{"compound": "Hg4Zn3Se2Te5", "space_group": "R3m", "method": "BEEF-vdW", "enthalpy of formation [eV per atom]": -0.23}
{"compound": "HfSn3Zr4O2", "space_group": "Fmmm", "method": "DFT-LDA", "remark": "doubtful: it includes the strain energy of another functional's geometry", "enthalpy of formation [eV per atom]": -1.13}
{"compound": "CuAlSn", "space_group": "F-43m", "method": "r2SCAN meta-GGA", "enthalpy of formation [eV per atom]": -0.04}
{"compound": "PtSi2", "space_group": "Cmce", "method": "HSE06 hybrid DFT", "enthalpy of formation [eV per atom]": -0.42}
{"compound": "Heusler TiRu2Al", "space_group": "Fm-3m", "method": "r2SCAN meta-GGA", "enthalpy of formation [eV per atom]": -0.84}
{"compound": "SrCaPt2Cd", "space_group": "Imm2", "method": "r2SCAN meta-GGA", "enthalpy of formation [eV per atom]": -0.84}
{"compound": "Mg2Zn3CdSe6", "space_group": "P1", "method": "PET-OMat-S (machine-learned potential)", "enthalpy of formation [eV per atom]": -0.87}
{"compound": "Ga2In5As2Sb5", "space_group": "R3m", "method": "MACE-MPA-0 (machine-learned potential)", "enthalpy of formation [eV per atom]": -0.15}
{"compound": "Ba2SrRuO6", "space_group": "I4/m", "method": "HSE06 hybrid DFT", "remark": "not the ground state", "enthalpy of formation [eV per atom]": -2.11}
{"compound": "selenious anhydride", "space_group": "P41212", "observed": "SeO2 (P42/mbc): formation enthalpy -230 kJ/mol (298 K)", "method": "DFT (PBEsol)", "enthalpy of formation [eV per atom]": -0.73}
{"compound": "Ir4In4AlB", "space_group": "C2/m", "method": "HSE06 hybrid DFT", "enthalpy of formation [eV per atom]": -0.46}
{"compound": "Cs2RbNa3As2", "space_group": "R-3m", "method": "OFR2", "enthalpy of formation [eV per atom]": -0.37}
{"compound": "cadmium pyroantimonate", "space_group": "C2/m", "method": "SevenNet-0 (machine-learned potential)", "enthalpy of formation [eV per atom]": -1.25}
{"compound": "ScNiRhSi2", "space_group": "I-4m2", "method": "AM05", "enthalpy of formation [eV per atom]": -0.95}
{"compound": "Ir2Cu2Ni", "space_group": "R-3m", "method": "HSE06 hybrid DFT", "enthalpy of formation [eV per atom]": 0.07}
{"compound": "CuSbS", "space_group": "Pmn21", "method": "r2SCAN meta-GGA", "enthalpy of formation [eV per atom]": -0.15}